DFT results

crystal	system	functional	density of states within about 0.2 eV of the Fermi level [states/eV per atom]	mean Fermi velocity [10⁵ m/s]	energy relative to the unstrained cell [meV/atom]	uniaxial stress, positive in tension [GPa]
delta-titanium(III) nitride	+3% axial strain along [001] at fixed cross-section	LDA	0.408	7.216	16.58	17.92